{"compound": "Mo", "space_group": "Im-3m", "system": "free-standing 1.18 nm thick (111) film, thickness: 13 atomic layers, top-side adsorbate: ordered H at 5.8 atoms/nm², temperature: 300 K, transport direction: [10-1]", "method": "RPBE on rescaled r²SCAN geometries", "remark": "not checked against measurements", "ballistic conductance per unit width at E − E_F = -0.2 eV [G₀/nm]": 7.05, "ballistic conductance per unit width at E − E_F = -0.1 eV [G₀/nm]": 6.57, "ballistic conductance per unit width at E − E_F = +0.1 eV [G₀/nm]": 6.26, "ballistic conductance per unit width at E − E_F = +0.2 eV [G₀/nm]": 5.45}
{"compound": "Mo3Al", "space_group": "Pm-3n", "system": "free-standing 1.42 nm thick (100) film, slab of 11 atomic layers with two Al/Mo-terminated surfaces, conduction at 300 K along the in-plane <100> axis of higher conductivity", "method": "DFT (r2SCAN)", "remark": "not checked against measurements", "Sharvin conductance per unit width [G₀/nm]": 9.42, "Sharvin conductance per unit area [×10¹⁵ S/m²]": 0.513, "(G_bal/A)/(G_bal/A)_bulk": 0.891, "conductivity relative to bulk at the same constant relaxation time": 0.726}
{"compound": "Ta2Si", "space_group": "I4/mcm", "system": "free-standing 1.03 nm thick (100) film, 10 atomic layers, both faces Si-terminated, 300 K, current along [010]", "method": "DFT (r2SCAN)", "remark": "not checked against measurements", "ballistic conductance per unit width at E − E_F = -0.2 eV [G₀/nm]": 4.89, "ballistic conductance per unit width at E − E_F = -0.1 eV [G₀/nm]": 4.33, "ballistic conductance per unit width at E − E_F = +0.1 eV [G₀/nm]": 4.12, "ballistic conductance per unit width at E − E_F = +0.2 eV [G₀/nm]": 5.39}
{"compound": "WC", "space_group": "P-6m2", "system": "free-standing 1.28 nm thick (0001) film, 9 atomic layers, both faces W-terminated, with 6.8 Cl atoms/nm² adsorbed in an ordered layer on the top face, 300 K, current along [1-100]", "method": "PBEsol + non-self-consistent spin-orbit coupling on rescaled r²SCAN geometries", "remark": "not checked against measurements; the adsorbed atoms are so close that they probably repel and overlap", "ballistic conductance per unit width at E − E_F = -0.2 eV [G₀/nm]": 5.76, "ballistic conductance per unit width at E − E_F = -0.1 eV [G₀/nm]": 5.94, "ballistic conductance per unit width at E − E_F = +0.1 eV [G₀/nm]": 6.59, "ballistic conductance per unit width at E − E_F = +0.2 eV [G₀/nm]": 6.85}
{"compound": "Pt", "space_group": "Fm-3m", "system": "free-standing 0.68 nm thick (111) film, thickness: 3 atomic layers, top-side adsorbate: ordered O at 7.5 atoms/nm², temperature: 300 K, transport direction: [10-1]", "method": "RPBE on rescaled PBEsol geometries", "remark": "not checked against measurements", "ballistic conductance per unit width at E − E_F = -0.2 eV [G₀/nm]": 10.7, "ballistic conductance per unit width at E − E_F = -0.1 eV [G₀/nm]": 8.42, "ballistic conductance per unit width at E − E_F = +0.1 eV [G₀/nm]": 9.36, "ballistic conductance per unit width at E − E_F = +0.2 eV [G₀/nm]": 8.77}
{"compound": "Pt2Al3", "space_group": "P-3m1", "system": "free-standing 0.85 nm thick (01-12) film, 12-layer slab at 300 K, current in the [2-1-10] direction", "method": "PBEsol on rescaled r²SCAN geometries", "remark": "not checked against measurements", "ballistic conductance per unit width at E − E_F = -0.2 eV [G₀/nm]": 5.58, "ballistic conductance per unit width at E − E_F = -0.1 eV [G₀/nm]": 5.85, "ballistic conductance per unit width at E − E_F = +0.1 eV [G₀/nm]": 5.61, "ballistic conductance per unit width at E − E_F = +0.2 eV [G₀/nm]": 4.61}
{"compound": "Ru2Al3", "space_group": "I4/mmm", "system": "free-standing 2.86 nm thick (001) film, slab of 20 atomic planes cleaved to leave Al 1.26 Å above the underlying Ru plane on each face, conduction along [110] at 300 K", "method": "PBEsol + non-self-consistent spin-orbit coupling on rescaled r²SCAN geometries", "remark": "not checked against measurements", "Sharvin conductance per unit width [G₀/nm]": 18.2, "Sharvin conductance per unit area [×10¹⁵ S/m²]": 0.493, "(G_bal/A)/(G_bal/A)_bulk": 0.967, "conductivity relative to bulk at the same constant relaxation time": 1.03}
{"compound": "Pd2Al3", "space_group": "P-3m1", "system": "free-standing 1.05 nm thick (11-20) film, 5-layer slab at 300 K, current in the [1-100] direction", "method": "RPBE on rescaled r²SCAN geometries", "remark": "not checked against measurements", "ballistic conductance per unit width at E − E_F = -0.2 eV [G₀/nm]": 8.01, "ballistic conductance per unit width at E − E_F = -0.1 eV [G₀/nm]": 7.10, "ballistic conductance per unit width at E − E_F = +0.1 eV [G₀/nm]": 6.28, "ballistic conductance per unit width at E − E_F = +0.2 eV [G₀/nm]": 5.87}